Computed values

## Zn3BN3 (P6_3/m)
DFT-r2SCAN results
volume: 11.8 Å³/atom

## Te2S (C2)
r2SCAN+rVV10 results
density: 5.31 g/cm³
energy above competing phases: 19 meV/atom
cohesive energy: 2.68 eV/atom

## SbAs3Te6 (P2_1/m), (001) surface plane
r2SCAN+rVV10 results
surface energy: 0.21 J/m2

## CsFeO2 (Cc)
r2SCAN+U results
net moment: 0.00 μB/atom

## CaCuNiTe3 (P3)
DFT-r2SCAN results
largest atomic moment: 0.52 μB
magnetisation: 0.02 T
size of the spin polarisation at Fermi level: 20 %

## TiV2S7 (P2_1/m)
r2SCAN+rVV10 results
density: 3.23 g/cm³
energy above competing phases: 97 meV/atom
cohesive energy: 4.64 eV/atom
states at Fermi level: 0.27 per eV per atom

## V3O4 (P2)
r2SCAN+U results
largest atomic moment: 2.02 μB
magnetisation: 0.16 T
size of the spin polarisation at Fermi level: 96 %
lead of parallel spins over the best other order: -85 meV per magnetic atom

## spinel nickel germanate
r2SCAN+U results
gain of a spin spiral over the lowest collinear order: 0.8 meV per magnetic atom
twist of the spin spiral: 344 ° per nm
period of the spin spiral: 10 Å
angle from collinear of the spiral's nearest spins that turn: 71 °

## In3C2F (P-1)
DFT-r2SCAN results
density: 5.57 g/cm³
cohesive energy: 4.47 eV/atom
states at Fermi level: 0.19 per eV per atom

## LiSc2Cr3O6(CO3)2 (P-1)
DFT-HSE06 results
calculated band gap: 4.47 eV

## GeSi2Se6 (P-4n2)
r2SCAN+rVV10 results
energy of formation: -0.41 eV/atom

## IrMo3Te5 (P-1)
DFT-r2SCAN results
net moment: 0.00 μB/atom

## BaTiP2 (Pnma)
DFT-r2SCAN results
density: 4.26 g/cm³
energy above competing phases: 67 meV/atom
cohesive energy: 4.59 eV/atom
states at Fermi level: 0.03 per eV per atom

## V2MoSe6 (P6_3/mmc)
vdW-DF-cx results
remark: the magnetic order is undecided
largest atomic moment: 0.79 μB
magnetisation: 0.11 T
size of the spin polarisation at Fermi level: 33 %
lead of parallel spins over the best other order: 0.0 meV per magnetic atom

## HgWI6 (P-1)
r2SCAN+rVV10 results
volume: 36.2 Å³/atom

## YIrO4 (P21/c)
DFT-r2SCAN results
density: 7.88 g/cm³
energy above competing phases: 11 meV/atom
cohesive energy: 5.87 eV/atom

## IrV2O5 (Pmn21)
r2SCAN+U results
energy of formation: -1.99 eV/atom

## MnAl3N4 (Pm)
DFT-r2SCAN results
shear modulus: 92 GPa
Young's modulus: 238 GPa

## BiSc2F3 (Cmcm)
r2SCAN+rVV10 results
density: 5.15 g/cm³
energy above competing phases: 150 meV/atom
cohesive energy: 5.26 eV/atom
states at Fermi level: 0.18 per eV per atom

## Ti3CrCo4Si4 (Pmc2_1)
DFT-r2SCAN results
shear modulus: 113 GPa
Young's modulus: 281 GPa

## Y2TaO5 (C2/m)
PET-MAD, harmonic, on a structure that the potential relaxed and DFT didn't results
lowest optical phonon at Γ (negative if imaginary) by a learned potential: 111 cm⁻¹
highest phonon at Γ without the LO shift by a learned potential: 745 cm⁻¹
lowest phonon among the waves that double the cell (negative if imaginary) by a learned potential: 46 cm⁻¹
most imaginary phonon (negative, or 0 if there is none) by a learned potential: 0 cm⁻¹
top of the phonon spectrum by a learned potential: 745 cm⁻¹
mean phonon frequency by a learned potential: 333 cm⁻¹

## Cr4GaGeC2 (P6_3/mmc)
DFT-r2SCAN results
density: 6.47 g/cm³
energy above competing phases: 15 meV/atom
cohesive energy: 4.55 eV/atom
states at Fermi level: 0.37 per eV per atom

## Mn2Ir (Cmmm), (010) surface plane
DFT-r2SCAN results
work function: 4.55 eV

## Mg3Sb2As4 (C2/m)
r2SCAN+rVV10 results
density: 4.24 g/cm³
energy above competing phases: 89 meV/atom
cohesive energy: 2.95 eV/atom